Formula	Symmetry	Case	Functional	Incompressibility [GPa]	measured
MoSTe	R3m	-	PET-OMat-S+D3(BJ) (machine-learned potential)	71	-
zinc-blende AlP	F-43m, cubic	-	r²SCAN	91	bulk modulus 95 GPa
tetragonal AgNaCl2	P4/mmm, tetragonal	1/1 superlattice	PET-MAD-S 1.6+D3(BJ) (machine-learned potential)	41	-
monoclinic Zn2HgCdSe2Te2	Pc, monoclinic	2/2 superlattice	PET-OMat-S (machine-learned potential)	42	-
monoclinic Si3Ge3Sn2	Pm, monoclinic	1/1 superlattice	MACE-MPA-0 (machine-learned potential)	64	-
orthorhombic FeCrTe2	Pmmn, orthorhombic	2/2 superlattice	SevenNet-l3i5 (machine-learned potential)	64	-
B2 FeCr	-	1/1 superlattice	SevenNet-0 (machine-learned potential)	249	-
monoclinic Cd4S2TeSe	Pm, monoclinic	1/1 superlattice	Stillinger-Weber (force field)	54	-
trigonal HgCd3Se2Te2	P3m1, trigonal	-	LDA	50	-
orthorhombic InBAl2Sb2AsP	Pmm2, orthorhombic	1/1 superlattice	MACE-MPA-0 (machine-learned potential)	63	-
monoclinic In3Mg3Ge2	Pm, monoclinic	-	PET-MAD-S 1.6 (machine-learned potential)	43	-
VGeSi	F222	-	SevenNet-l3i5 (machine-learned potential)	172	-
rhombohedral NiCoSi2Ge2	R3m, rhombohedral	2/2 superlattice	MACE-MPA-0 (machine-learned potential)	143	-
monoclinic Ni4PtCuFe2	P2/m, monoclinic	1/1 superlattice	EAM (force field)	164	-
monoclinic Zr2Hf2CN3	Cm, monoclinic	4/4 superlattice	PET-OMat-S (machine-learned potential)	237	-
orthorhombic Zn2NiPt	Pmmm, orthorhombic	-	MACE-MPA-0 (machine-learned potential)	151	-
ZnCdC2O6	R32	2 + 2 superlattice	SevenNet-l3i5+D3(BJ) (machine-learned potential)	108	-
SbAlNAs	P3m1	-	MACE-MPA-0 (machine-learned potential)	70	-
monoclinic In4AsPSb2	Pc, monoclinic	2/2 superlattice	SevenNet-0 (machine-learned potential)	38	-
BaSrPt2AsP	P-3m1	2 + 2 superlattice	PET-OMat-S (machine-learned potential)	74	-
rhombohedral CuSrBaO2Br	R-3m, rhombohedral	2/2 superlattice	MACE-MPA-0+D3(BJ) (machine-learned potential)	44	-
monoclinic GaAlIn2AsSb3	Pm, monoclinic	2/2 superlattice	MACE-MPA-0+D3(BJ) (machine-learned potential)	52	-
trigonal Al2AsP	P3m1, trigonal	3/3 superlattice	GFN1-xTB (tight binding)	69	-
monoclinic Al3P2As	Cm, monoclinic	-	MACE-MPA-0 (machine-learned potential)	88	-